crystal; symmetry; system; theory; remark; result
NbV3O8; Cmmm; +3.38% shear strain between [001] and [010]; DFT-r2SCAN; -; "density of states within about 0.4 eV of the Fermi level 0.377 states/eV per atom; spin polarisation near the Fermi level 99.67 %; largest spin moment on one atom 1.386 μB"
AlCoZr6Sb; P-62c; -; DFT-PBEsol; -; "density of states within about 0.4 eV of the Fermi level 0.977 states/eV per atom; energy relative to the P-6 order 2.220 meV/atom"
EuC6; P6_3/mmc; -; DFT-PBEsol; doubtful; density of states within about 0.4 eV of the Fermi level 0.337 states/eV per atom
Sn3CuIn2; P6_3/mmc; in the Au2CuSn3 lattice; DFT-PBEsol; doubtful; density of states within about 0.4 eV of the Fermi level 0.420 states/eV per atom
CoRu5; P-3m1; -; WC; -; "density of states within about 0.4 eV of the Fermi level 0.977 states/eV per atom; spin polarisation near the Fermi level -4.71 %; largest spin moment on one atom 1.202 μB"
NiFeB; Cm; -; DFT-PBE; -; "density of states within about 0.4 eV of the Fermi level 0.764 states/eV per atom; spin polarisation near the Fermi level -33.89 %; largest spin moment on one atom 2.103 μB"
Ta3AlC2; P63/mmc; -; DFT (LDA); -; density of states within about 0.4 eV of the Fermi level 0.200 states/eV per atom
Ruddlesden-Popper Fe2Sr3O6; -; (110) in-plane biaxial strain of -2.4%; DFT-PBE; doubtful; "density of states within about 0.4 eV of the Fermi level 0.350 states/eV per atom; spin polarisation near the Fermi level -54.69 %"
silver arsenate (Ag3AsO4); P-43n; in the Ag3PO4 lattice; DFT-PBEsol; doubtful; density of states within about 0.4 eV of the Fermi level 0.113 states/eV per atom
Hf3TiN4; P21/m; +2.4% biaxial strain in the (100) plane, other dimensions held; DFT-PBE; -; density of states within about 0.4 eV of the Fermi level 0.339 states/eV per atom
Hf2TiCrN4; P2/m; +0.5% biaxial strain in the (100) plane; DFT-PBE; -; "density of states within about 0.4 eV of the Fermi level 0.421 states/eV per atom; largest spin moment on one atom 1.726 μB; energy relative to the unstrained cell 0.752 meV/atom; mean in-plane stress, positive in tension 2.320 GPa"
Ga6SbPSe4; C2/m; -; rSCAN; -; density of states within about 0.4 eV of the Fermi level 0.290 states/eV per atom
pentlandite nonacobalt octasulfide; -; (110) in-plane biaxial strain of -1.5%; DFT-r2SCAN; -; "density of states within about 0.4 eV of the Fermi level 0.397 states/eV per atom; energy relative to the unstrained cell 5.376 meV/atom; mean in-plane stress, positive in tension -4.229 GPa"
Si2CGe; Cm; uniaxial strain ε = +2% along [100]; DFT-PBE; -; "density of states within about 0.4 eV of the Fermi level 0.190 states/eV per atom; energy relative to the unstrained cell 3.177 meV/atom; uniaxial stress, positive in tension 3.429 GPa"
Mn3Au3O8; R32; -; DFT-PBEsol; -; "density of states within about 0.4 eV of the Fermi level 0.297 states/eV per atom; spin polarisation near the Fermi level -30.38 %; largest spin moment on one atom 3.351 μB"
VTaN2; P-6; uniaxial strain ε = -0.75% along [1-100]; DFT-r2SCAN; doubtful; density of states within about 0.4 eV of the Fermi level 0.273 states/eV per atom